First-principles data

Calculations on a Ga atom (bonded to 4 O; 3.96 Å from the defect) at an O vacancy holding two H (charge +2; as one H on metal and a hydroxyl; the missing O was bonded to 2 Ga and 1 Zn; nearest metals Ga at 1.8 Å, Ga at 2.1 Å, Zn at 2.5 Å, Ga at 2.9 Å and Ga at 3.1 Å) in amorphous gallium-zinc oxide (5:1 Ga:Zn) with DFT-r2SCAN (remark: not checked against measurements; a learned potential made the glass; without the cell's charged background, about 0.2 eV higher per unit of positive charge; with the core hole its sign may differ) yield a ΔE$_{B}$(Ga 1s, initial state) with respect to the pristine-film Ga average of -0.15 eV and an initial-state chemical shift of the Ga 1s XPS binding energy from the same atom's defect-free value of 0.11 eV.
With RPBE on r2SCAN geometries, we obtain for the recoil ejection of SiCl from the surface of H-capped Si$_{0.5}$Ge$_{0.5}$(100)-(2×1) surface (one H per dimer atom) in which 4.9 H per nm² have been exchanged for Cl (kick along the outward normal to the group SiCl as a whole, which has 3 Si-Ge bonds to the surface and whose Si lies 2.03 Å below the highest atom, 1.22 nm² cell at 0 K) (remark: not checked against measurements) an E$_{removal}$ (neutral SiCl to infinite separation, unrelaxed) of 4.83 eV.
Calculations on S on N's site next to interstitial H in BN (F-43m) (charge 0, atom: B with 1 H at 1.14 Å, 3 N at 1.57 Å and 1 S at 2.00 Å, 1.1 Å from the defect) with HSE06 ΔSCF on r2SCAN geometries (remark: such values missed their lab check, which had only other elements) yield a B 1s BE shift vs. pristine crystal of -1.23 eV.
With PBEsol ΔSCF on r2SCAN+rVV10 geometries, we obtain for a C atom (bonded to 3 H and C; one of 10 alike) of intact adsorbed Sr(C5Me5)2 on α-cristobalite SiO$_{2}$(101) surface with 4.9 single silanol groups per nm² (coverage 0.61 per nm²) (remark: not checked against measurements; at best metastable, as a reacted form is lower) a core-level C 1s binding-energy shift (relative to C bonded to 3 H and C in gaseous Sr(C5Me5)2) of -1.06 eV.
Calculations on an ordered monolayer of the alcohol C10H5F17O (R-OH → RO* + H*, R = 1H,1H,2H,2H-perfluorodecyl, H* on a surface anion) on bare GaN(10-10) (2.43 molecules per nm², 2 per cell) with optB88-vdW on rev-vdW-DF2 geometries (remark: not checked against measurements) yield an average reaction energy per adsorbate (uncoated surface and gas as reference, negative = favourable) of -3.61 eV.
Calculations on a single Ti adatom on 1L-WSe$_{2}$ with transition-state theory on r2SCAN+rVV10 (remark: this method missed its lab check on barriers; the search for paths was incomplete) yield a hopping rate per path in the easiest direction at 25 °C of 1.3e+08 s⁻¹, a hopping rate per path in the easiest direction at 100 °C of 1.3e+09 s⁻¹, a hopping rate per path in the easiest direction at 250 °C of 1.7e+10 s⁻¹ and a hopping rate per path in the easiest direction at 400 °C of 7.3e+10 s⁻¹.
With binary-encounter-Bethe (BEB) theory on G0W0 levels//ωB97X-D3(BJ), we obtain for gaseous Si(CF3) (name: (trifluoromethyl)silicon) (remark: not checked against measurements) a Maxwell-averaged electron ionisation rate coefficient ⟨σv⟩ at T$_{e}$ = 2 eV of 2.8e-16 m³/s, a Maxwell-averaged electron ionisation rate coefficient ⟨σv⟩ at T$_{e}$ = 3 eV of 1.8e-15 m³/s, a Maxwell-averaged electron ionisation rate coefficient ⟨σv⟩ at T$_{e}$ = 5 eV of 1e-14 m³/s and a Maxwell-averaged electron ionisation rate coefficient ⟨σv⟩ at T$_{e}$ = 10 eV of 5.2e-14 m³/s.
With DFT-HSE06, we obtain for polar orthorhombic (Pca21) Hf0.5Zr0.5O2 with Al on 3.12% of the cation sites and P on 3.12% of the cation sites (stress-free, one quasi-random Hf15Zr15AlPO64 cell) a mean static k value at fixed strain of 24.4, a clamped static relative permittivity along a (long axis) of 19.0, an ε$_{22}$^S (static) of 26.0 and a static k value along the polar c axis at fixed strain of 28.3.
Calculations on the reaction O-H* + GeCl4 → O-GeCl3* + HCl (first ligand exchange) on hydroxylated monoclinic-phase HfO$_{2}$(-111) at 2.3 terminal plus 2.3 bridging OH per nm² (1.31 nm² cell) with r2SCAN+rVV10 (remark: other bonds change too; the saddle may be that of another motion) yield a zero-point correction to the activation barrier (from an intermediate) of -0.11 eV and a ΔZPE‡ relative to the separated reactants of -0.07 eV.
Calculations on an ordered alloy with Zn on 1 of 16 Mo sites in molybdenum (Im-3m, No. 229) (neutral Mo15Zn cell of symmetry Pm-3m, in tension along [100], other stresses relaxed) with DFT-r2SCAN yield a strain energy at 1% tensile strain of 1.6 meV/atom, a strain energy at 2.5% tensile strain of 9.9 meV/atom, a strain energy at 5% tensile strain of 37.2 meV/atom, a strain energy at 7.5% tensile strain of 78.0 meV/atom, a strain energy at 10% tensile strain of 129.0 meV/atom and a strain energy at 12.5% tensile strain of 185.7 meV/atom.
Calculations on an In atom (bonded to 5 O at 2.13 to 2.18 Å) in amorphous indium-zinc oxide (1:5 In:Zn) (defect-free, quenched sample 4) with DFT-r2SCAN (remark: such values missed their lab check, which had only other elements; a learned potential made the glass) yield a nuclear quadrupole interaction constant C_Q(¹¹⁵In) of 158 MHz and an asymmetry parameter of the nuclear quadrupole interaction of 0.59.
Calculations on the Mg–Mg complex (MgAl–MgAl) in corundum (alumina) (charge 0, spin 1, about Ci symmetry, nucleus: Mg with 6 O at 1.90 to 2.25 Å, part of the defect, 2.01 Å from the atom with the most spin, mean of 2 alike) with DFT-HSE06 (remark: the isotropic part lacks core polarization) yield a smallest-magnitude principal value of the ²⁵Mg hyperfine tensor of 2.05 MHz, an intermediate-magnitude principal value of the ²⁵Mg hyperfine tensor of 2.21 MHz and a largest-magnitude principal value of the ²⁵Mg hyperfine tensor of 2.81 MHz.
Calculations on the reaction NiCp(NO)* → Ni(cyclo[CCHCHCHCH])(NO)* + H* on Ni-terminated δ-Ni2Si(100) (axes b < a < c) precovered with 5.7 CH3 per nm² (1.05 nm² cell) with r2SCAN+rVV10//rev-vdW-DF2 (remark: the same calculation in rev-vdW-DF2 missed its lab check on clean surfaces' barriers; the layer rearranges into a higher form than its reference, and a lower one may exist) yield an energy barrier for the surface reaction from the adsorbed initial state of 1.47 eV and an apparent activation energy relative to the gas-phase reactant of -0.30 eV.
With PBEsol ΔSCF on r2SCAN geometries, we obtain for an added O atom (bonded to 6 Ti at 2.15 to 2.27 Å; 4.2 Å into the electrode from the electrode's outer plane) at O on N's site (4.2 Å into the electrode from the electrode's outer plane) in a stack of amorphous SiO2 between TiN(001) electrodes with 1.7 more O per nm² (remark: atoms' shifts narrowly missed their lab check; one small model of the interface; the shift's zero is unsure by a few tenths of an eV; includes this model's interface dipole) an O 1s XPS chemical shift from the mean binding energy 3–5.5 Å from the metal electrode in defect-free amorphous SiO$_{2}$ of -1.03 eV, a frozen-orbital (initial-state) contribution to the O 1s BE shift relative to the mean line of defect-free amorphous SiO$_{2}$ at 3–5.5 Å from the metal of 1.16 eV and an O 1s final-state shift relative to the mean line of defect-free amorphous SiO$_{2}$ between 3 and 5.5 Å from the metal of -2.19 eV.
Calculations on a shorted capacitor of polar (Pca21) Hf0.5Zr0.5O2 (111) between Ru(0001) electrodes (6 cation planes thick, ordered alloy, hcp Ru strained to fit the film, abrupt single-domain model, polarization counted from cubic fluorite, with Nb in place of the metal of the electrode's first plane at its top interface, polarized away from the top interface, at the interface that the polarization points away from) with r2SCAN+rVV10 (remark: not checked against measurements) yield a vertical distance between the outermost film cations and the electrode's surface plane of 2.87 Å, a buckling Δz of the first electrode plane of 0.43 Å, a Bader charge per unit area of the electrode half nearer the interface of 3.92 e/nm², a mean O Bader charge (outermost O sites of the film) of -1.37 e and a maximum height of the film's O atoms above its outermost cation plane of 1.30 Å.
With DFT (LDA), we obtain for polar o-ZrO$_{2}$ co-doped on the cation sublattice with Mg (6.25%) and Mo (6.25%) (stress-free, one quasi-random Zr28Mg2Mo2O64 cell) (remark: not checked against measurements) an isotropic aggregate bulk modulus, (K$_{V}$ + K$_{R}$)/2 of 205 GPa and an isotropic aggregate shear modulus, (G$_{V}$ + G$_{R}$)/2 of 100 GPa.
Calculations on an ordered monolayer of the phosphonic acid C18H39O3P (R-PO(OH)2 → RPO3H* + ½ H2, R = octadecyl) on bare Pd(111) substrate (3.81 molecules per nm², 1 per cell) with rev-vdW-DF2 (remark: not checked against measurements; r2SCAN+rVV10's magnetism here may be an artefact) yield an average reaction energy per adsorbate (uncoated surface and gas as reference, negative = favourable) of -2.49 eV, a reaction energy per unit area relative to the uncoated surface and gas-phase molecules (negative = favorable) of -9.5 eV/nm² and a bare-substrate work function of 5.59 eV.
Calculations on Rh migration by the interstitial mechanism in MoSi2 (I4/mmm) with RPBE on r2SCAN geometries (remark: not checked against measurements) yield a barrier to migration parallel to the (001) plane of 2.92 eV and an upper bound on the migration barrier for three-dimensional diffusion of 3.39 eV.
Calculations on subsurface H_i below the stepped Rh(211) surface (1.4 H atoms/nm², most stable site up to 2.15 Å deep) with rev-vdW-DF2 yield a H vibrational frequency (lowest of three modes, frozen lattice) of 663 1/cm, a H vibrational frequency (second highest of three modes, frozen lattice) of 760 1/cm and a frozen-host frequency of the hardest of the three vibrational modes of the hydrogen atom of 805 1/cm.
With LAK on r2SCAN geometries, we obtain for a Ga atom (bonded to 4 O; 3.86 Å from the defect) at an O vacancy (charge +2; the missing O was bonded to 1 In and 2 Ga; nearest metals Ga at 2.1 Å, In at 2.1 Å, Ga at 2.2 Å, Ga at 2.6 Å and Ga at 3.4 Å) in amorphous indium-gallium oxide (1:2 In:Ga) (remark: such values missed their lab check; a learned potential made the glass) a ⁷¹Ga quadrupolar coupling constant C_Q of 21.8 MHz.
With DFT-r2SCAN, we obtain for an O vacancy near the interface of HfO2 on Ge(001) (3.5 Å into the amorphous HfO2 from interface 2, the lower (001) face of Ge against HfO2, at a site bonded to 3 Hf) (remark: one site in one model; shallow levels aren't counted; a lower structure may be missing) a stable charge state throughout the Ge band gap of 2 e.
With harmonic transition-state theory on optB88-vdW//rev-vdW-DF2, we obtain for the reaction Co(acac)2* → Co(acac)* + acac* on Co/Si-terminated CoSi2(110) (acac: acetylacetonate) (remark: the same calculation in rev-vdW-DF2 missed its lab check on barriers) a log10(k$_{f}$/s⁻¹) at 200 °C of 4.0, a log10(k$_{f}$/s⁻¹) at 300 °C of 5.6, a log10(k$_{f}$/s⁻¹) at 400 °C of 6.8, a log10 of the reverse rate constant in s⁻¹ at 300 °C, per site at unit coverages of -6.1 and a base-10 logarithm of the reactive sticking coefficient at 300 °C of 0.0.
Calculations on an O atom (bonded to 2 In and 2 Ga; 3.83 Å from the defect) at an O vacancy (charge +2; the missing O was bonded to 1 In and 2 Ga; nearest metals Ga at 2.1 Å, In at 2.2 Å, Ga at 2.6 Å, Ga at 2.8 Å and In at 3.6 Å) in amorphous indium-gallium oxide (2:1 In:Ga) with DFT-r2SCAN (remark: such values missed their lab check; a learned potential made the glass; includes a lasting rearrangement of the glass; the sign means little, as η is near 1) yield a ¹⁷O C_Q of -1.43 MHz and an asymmetry parameter of the nuclear quadrupole interaction of 0.90.
With rev-vdW-DF2 on r2SCAN+rVV10 geometries, we obtain for one HCl molecule in a-TiSi$_{2}$O$_{6}$ (at one cell's bottleneck, in a ring of 1 Ti, 7 Si and 8 O atoms, centred 1.76 Å from the nearest atom of the undisturbed glass, closest contact H to O 1.69 Å) (remark: not checked against measurements; a learned potential made the glass; bonds of the glass change; for the intact gas, which may also react with the glass; counted from a lower form of the glass) an energy barrier for permeation from the gas phase to the highest saddle point on the most favourable path through the glass of 2.25 eV and a migration barrier from the lowest-energy site to the highest saddle point on the most favorable path through the glass of 2.44 eV.
With DFT-r2SCAN, we obtain for substitutional hafnium on an titanium site in a-Ti$_{35}$Al$_{15}$N$_{50}$ (mean over sites) (remark: not checked against measurements; a learned potential made the glass; some hops don't start from their lowest state; only 2 sites gave a value; sites were chosen for an easy hop of the host's atom) a binding energy with an adjacent titanium vacancy, positive when binding is favorable of 0.17 eV and a vacancy-mechanism activation energy referenced to Ti self-diffusion, ΔE$_{m}$ − E$_{b}$ with E$_{b}$ positive for attraction of -0.48 eV.
With DFT-r2SCAN, we obtain for scandium nitride (Fm-3m, No. 225) (in tension along [110], other stresses relaxed) (remark: past the first instability in r2SCAN) a bond distance r_Sc–N (bond with the largest elongation, ε$_{tensile}$ = 37.5%) of 2.735 Å.
Calculations on O at a vacancy of Os near Os on Al's site in Al$_{3}$Os$_{2}$ (I4/mmm, No. 139) (replacing one 2a Al atom) with RPBE + defect scattering theory (remark: not checked against measurements; spin-orbit coupling would change it; it's magnetic in only some functionals) yield an isotropic average of the dilute-limit defect resistivity per at.% of 97.6 μΩ cm per at.%.
Calculations on the etch step *RuO2 + *Cl → RuO2Cl(g) (the Ru is an adatom, and takes Cl from the terrace) on Ru(0001) with 1.0 Cl/nm² on the terrace (1.01 nm² cell) with RPBE//r2SCAN+rVV10 (remark: not checked against measurements; a structure isn't fully relaxed; its electronic state is in doubt) yield a reaction barrier of 1.20 eV.
With RPBE//rev-vdW-DF2, we obtain for ligand release Al(CH$_{3}$CH(CH$_{2}$)CH$_{3}$)Cl* → AlCl* + CH$_{3}$CH(CH$_{2}$)CH$_{3}$* on the Al-terminated D023 ZrAl$_{3}$(110) slab an energy barrier for the surface reaction from the adsorbed initial state of 0.62 eV.
With ωB97M-V/SMD//B3LYP-D4, we obtain for the HfO$_{2}$ model cluster Hf(OH)$_{3}$-OHf(OH)$_{3}$ at the second intermediate of its hafnium–oxygen bond cleavage by HF in aqueous medium (no further explicit waters, etchant at 1 mol/L, a path on which the metal first binds the new group; at this point: with the bond whole and a new group other than water on the metal) a Wiberg index of the scissile Hf–O bond to the leaving group of 0.39, a net atomic charge of the hafnium centre from intrinsic atomic orbitals of 1.83 e, a leaving O atom charge (IAO) of -0.80 e and a new-bond Hf–F Wiberg index of 0.68.
Calculations on the saddle point for the gas-phase Al(C$_{2}$H$_{5}$)$_{3}$ + CH$_{3}$SH → Al(C$_{2}$H$_{5}$)$_{2}$(CH$_{3}$S) + C$_{2}$H$_{6}$ protonolysis reaction (singlet path) with ωB97X-D3(BJ) yield an absolute value of the imaginary frequency of 1103 1/cm, an Al–H bond length (additional bond between the reactants) of 1.83 Å, a Mayer bond order (MBO) of the additional Al–H bond linking the reactants of 0.14 and a net Hirshfeld charge on the first reactant moiety of -0.07 e.
Calculations on a C atom (in C4H12N2Sb; bonded to 3 H and N; one of 4 alike) of the adsorbed product of the step N-H* + Sb(NMe2)3 → N-Sb(NMe2)2* + HNMe2 on β-Si$_{3}$N$_{4}$ (0001) with surface densities of 6.0 nm⁻² for NH$_{2}$ and 6.0 nm⁻² for NH (coverage 0.67 per nm²) with r2SCAN on r2SCAN+rVV10 geometries (remark: the product may have lower forms) yield a Bader charge on C in the ground state of 0.37 e and an initial-state ΔBE(C 1s) range across like atoms (max − min) of 0.24 eV.